AMSET, without screening, in r2SCAN predicts that half-Heusler TaRhSn (temperature: 600, carriers: holes, doping: 19) has a hole mobility at 600 K (AMSET) of 16 cm²/(V s), an AMSET-predicted Seebeck coefficient α at n_h = 10¹⁹ cm⁻³ and T = 600 K of 616 μV/K and a p-type PF_max (AMSET, 600 K) of 107.0 μW/(cm K²). HSE06 gives Ag2HgSiTe3S in Cm a computed direct gap E_g^dir of 1.12 eV. perturbation theory (r2SCAN) predicts that niter (potassium nitrate) has an electronic relative permittivity ε_el provided to AMSET of 2.1. r2SCAN gives potassium tetrafluoroaluminate (KAlF₄) in P2₁/m, no. 11 a net magnetization of 0.00 μB per atom. strained cells' levels (r2SCAN, without spin-orbit coupling) gives Hg2Cd2ZnTe5 in C2 (temperature: 900, bands: hse06, carriers: holes, doping: 19) a deformation potential E_def of the valence band of 2.5 eV. r2SCAN gives O1 Se1 Zn2(101) in I4̄2d, no. 122 a specific surface energy of 0.65 J/m². Boltzmann equation in r2SCAN gives silver ditungstate (Ag₂W₂O₇) in P1̄, no. 2 an off-diagonal share of the lattice thermal conductivity at 300 K from r2SCAN Boltzmann transport of 28.22 %, a κ_L anisotropy (max/min) at 300 K from the r²SCAN phonon BTE of 1.74, a worst-direction phonon thermal conductivity k_ph at 300 K (Boltzmann transport, r2SCAN) of 0.86 W m⁻¹ K⁻¹, a mean relative phonon linewidth at 300 K (r2SCAN) of 4.7 % and a r²SCAN-calculated mean κ_ph at 300 K of 1.15 W m⁻¹ K⁻¹. r2SCAN gives the (01-12) surface of MgHgSeS in P3m1 a specific surface energy of 0.44 J/m². r2SCAN with the gap of HSE06, with independent particles predicts that InSiS3 in P-31m has a maximum principal index of refraction at λ = 1310 nm of 2.63. perturbation theory (r2SCAN) gives orthorhombic zinc tin nitride in Pna2₁, no. 33 an electronic relative permittivity ε_el provided to AMSET of 7.5. r2SCAN gives Au2 Mg3 Tm1(112̄2) in P6̄2m, no. 189 a specific surface energy of 1.04 J/m². HSE06 predicts that Ni2 O9 V4 in Cc, no. 9 has a mean atomic volume of 9.8 Å³ per atom.